Calculated properties

(101) surface of α-cristobalite SiO2 with 4.9 Q³ silanols per nm², reaction B-O-H* + GaMe3 → B-O-GaMe2* + CH4 (next cycle's ligand exchange; following O-H* + BCl3 → O-BCl2* + HCl and then O-BCl2* + H2O → O-BCl(OH)* + HCl and then O-BCl(OH)* + H2O → O-B(OH)2* + HCl; the grafted B is bonded to one O of the surface), A_cell = 1.63 nm² by HSE06-D3(BJ)//r2SCAN+rVV10 (remark: not checked against measurements) => adsorption energy before reaction (negative if bound) -0.84 eV, reaction energy (from the separated reactants to the separated products) -1.13 eV, reaction energy (from the separated reactants to the separated products, at the best site found) -1.67 eV, reaction energy (from the separated reactants to the adsorbed products, before desorption) -1.30 eV, desorption energy of the gaseous product 0.18 eV